Simulation summary

compound & method & remark & result \\
\hline
In0.75Al0.25As/In0.875Ga0.125As on InP(001) & HSE06 with spin–orbit coupling & - & electron barrier from the first layer into the second -0.339 eV; hole barrier from the first layer into the second -0.170 eV; theoretical first layer's gap 0.878 eV; theoretical second layer's gap 0.369 eV \\
amorphous HfSiO$_4$ with a crystalline Nb$_3$Au metal gate & DFT (r2SCAN) & a learned potential made the glass & work function of the parted electrode 4.301 eV; unrelaxed work of separation 1.833 J/m² \\